DFT results

Formula	System	Theory	Remark	Result
amorphous HfO2 with 6.7 OH per nm²	reaction toluidine → toluidine* (which only swaps a proton with the surface; toluidine = p-toluidine), 1.19 nm² cell, gas at 10 Pa	transition-state theory on HSE06-D3(BJ)//r²SCAN+rVV10	r2SCAN+rVV10 missed its lab check on sticking probabilities; one patch of a glass that a learned potential made; other bonds change too; the step only swaps a proton, and leaves the molecule whole	log10 of the reverse rate constant in s⁻¹ (250 °C) 1.9
bare (111) face of copper	reaction CH3O3S* + H2O → MeSO3H + OH* at a full inhibitor layer of methanesulfonic acid (bound by MeSO3H → CH3SO3* + ½ H2; 5.4 per nm²), 1.48 nm² cell, gas at 10 Pa	transition-state theory on rev-vdW-DF2//r²SCAN+rVV10	r2SCAN+rVV10 missed its lab check on layers' densities and losses; other bonds change too	log10 of the reverse rate constant in s⁻¹ (250 °C) 8.7; Arrhenius activation energy of desorption of the gaseous product (250 °C) 0.82 eV; log10 of the rate constant of desorption of the gaseous product in s⁻¹ (250 °C) 9.9; log10 of the reaction probability per collision (250 °C) -6.6
bare (110) face of tungsten	reaction Hf(MeCp)2Me(OMe) → C14H19HfO* + H* (by C-H scission; Hf(MeCp)2Me(OMe) = methoxo(methyl)bis(methylcyclopentadienyl)hafnium) at a full inhibitor layer of 3-hexyne (bound by hexyne → C6H9* + ½ H2; 3.4 per nm²), 1.48 nm² cell, gas at 10 Pa	transition-state theory on rev-vdW-DF2//r²SCAN+rVV10	not checked against measurements; a product has no bond to the surface, and might desorb; with estimated vibrations	log10 of the reverse rate constant in s⁻¹ (250 °C) 4.4
TiN(111), with a full layer of O in the places of the next N, and H on one O in three	reaction O-H* + HfCl4 → O-HfCl3* + HCl at a full inhibitor layer of trimethoxy(propyl)silane (bound by Si(nPr)(OMe)3 + H* → SiC5H13O2* + CH4O; 1.8 per nm²), 1.62 nm² cell, gas at 10 Pa	transition-state theory on rev-vdW-DF2//r²SCAN+rVV10	not checked against measurements; an unconfirmed saddle; other bonds change too; with estimated vibrations	log10 of the reverse rate constant in s⁻¹ (250 °C) 7.6